PBEsol predicts that a 4-atom Pd cluster on bare TiN(111), ending in Ti (lowest flat-lying form) (remark: includes a change of the slab's own moment; the slab's magnetism may be an artefact) has a minimum Pd–Pd distance within the cluster of 2.82 Å, a shortest distance to a surface Ti atom of 2.50 Å, a cluster charge by Bader (QTAIM) partitioning of -3.24 e, a sum of the Hirshfeld spin moments of the cluster atoms of 0.0 μB and an E_adh (vs. isolated cluster at its as-adsorbed geometry, positive if bound) of 16.24 eV.